ε-tungsten semicarbide(10-10) surface by r2SCAN → work function φ 4.2 eV [measured: W2C (phase not stated): work function = 3.8 eV]
Nb8Fe (R-3), (0001) surface by r2SCAN+rVV10 → work function φ 3.7 eV
Zr2V2C3 (C2/m), (001) surface by r2SCAN → work function φ 4.0 eV
Ga6 La2 Sr1(10-11) surface (P6/mmm) by r2SCAN → work function φ 3.3 eV